First-principles data

clean (100) surface of MgO, Ru atom (in a molecule with no bond to the surface; bonded to 10 C) of intact adsorbed Ru(EtCp)2, adsorbed at an areal density of 0.71/nm² by r²SCAN ΔSCF on r²SCAN+rVV10 geometries (remark: its lab check passed, but had no case like this; its calibration, in a metal, may not carry over; less sure for a transition metal in a compound) → binding energy Eb of the ruthenium 3d5/2 level with respect to the vacuum level of the surface without adsorbates (calibrated to one measured line) 284.87 eV
β-Si₃N₄(0001) with surface densities of 6.0 nm⁻² for NH₂ and 6.0 nm⁻² for NH, band of the rock of NH2 bonded to Hf (one mode per cell) at the reacting site after the step N-HfCl2(NH2)* + NH3 → N-HfCl(NH2)2* + HCl (earlier: HfCl4 binds at N-H and loses Cl as HCl, then NH3 replaces the grafted group's Cl with NH2, releasing HCl), simulation cell of 1.5 nm² by r²SCAN+rVV10 (remark: not checked against measurements; the product may have lower forms; less sure, as it couples to atoms that were held) → absolute IR intensity A per cell (E-field perpendicular to the surface) 2.0 km/mol
regular Si atom (as a self-trapping site) near the interface of SiO2 on the polar faces of 4H-SiC, interface 1 between 4H-SiC (Si face, (0001)) and amorphous SiO₂, 1.4 Å into the SiO₂, 4 O nearest neighbours by r2SCAN (remark: one site in one model; shallow levels aren't counted) → stable charge state across the 4H-SiC band gap 0.00 e
amorphous mixed oxide of indium, gallium and zinc in the atomic proportions 1:3:2, O atom (neighbours Ga at 1.84 Å (which has 4 O), Ga at 1.86 Å (5 O), In at 2.22 Å (6 O)), pristine, quenched model 8, 1 eV broadening, energies calibrated against the measured ZnO peak by r²SCAN with a full core hole (remark: such values missed their lab check; a learned potential made the glass) → O K-edge absorption onset at a cross section of 0.25 Mb 532.47 eV, centre of gravity of the oxygen K-edge X-ray absorption spectrum over 528–548 eV 538.81 eV, oxygen K-edge absorption peak energy (1st of 2 peaks) 534.2 eV, hν at the 2nd of 2 O K-edge absorption maxima 538.3 eV
bare Cu(111), N atom (bonded to 2 C and Si, and to Cu of the surface) of intact adsorbed SiH2(NMe2)2, coverage 1.14 per nm² by RPBE ΔSCF on r²SCAN+rVV10 geometries (remark: not checked against measurements) → core-level N 1s binding-energy shift (relative to N bonded to 2 C and Si in gaseous SiH2(NMe2)2, after adding the adsorbate-free surface's work function) -0.39 eV
zinc-blende GaP, point defect Vac_Ga, spin state with total moment 1 μB for defect charge -2 and 0 μB for defect charge -3 by HISS (remark: such barriers missed their lab check, and real ones can be far lower) → Marcus barrier for conduction-band electron capture by the -2 charge state 0.48 eV, Marcus barrier height for hole trapping at the defect with charge -3 0.86 eV
amorphous SiO₂ with a surface OH density of 4.1 nm⁻², band of the antisymmetric C-H stretch of CH2 bonded to C and N (the higher in wavenumber of 2 such; one mode per cell) at the reacting site before the step O-H* + (O)2Hf(NEtMe)2* → (O)3Hf(NEtMe)* + HNEtMe (earlier: Hf(NEtMe)4 binds at O-H and loses NEtMe as HNEtMe, then the grafted group loses NEtMe as HNEtMe to another O-H), simulation cell of 1.5 nm² by rev-vdW-DF2 (remark: such values missed their lab check in r2SCAN+rVV10; one small patch, and a learned potential made the glass) → vibrational frequency in the harmonic approximation 2949 1/cm
IrSi in Pnma, W migration by the interstitial mechanism, axes b < a < c by r2SCAN → QB(W, TS) from Bader charge analysis 0.86 e, local magnetic moment on W in the transition state 0 μB, saddle-point relaxation volume 21.9 Å3, nearest tungsten-silicon distance at the transition state 2.40 Å, nearest tungsten-iridium distance at the transition state 2.46 Å